Simulation summary

SnPb4Se2Te3 (space group Imm2, #44) (+1.5% biaxial strain in the (010) plane) was studied in GGA-PBEsol, where its theoretical band-gap energy equals 0.25 eV.
Within GGA-PBEsol, the manganese iron cobalt arsenide MnFeCo2As2 (space group Pmc2_1, #26) is found to have a theoretical band-gap energy of 0.00 eV.
intermetallic RuIrNi3Al5 (space group P4mm, #99) (+3% biaxial strain in the (001) plane) was studied in rMS-RPBEl, where its theoretical band-gap energy equals 0.00 eV.
Within HSE06@PBE, the cadmium tin oxide CdSnO2 (space group Pmn2_1, #31) is found to have a theoretical band-gap energy of 1.39 eV.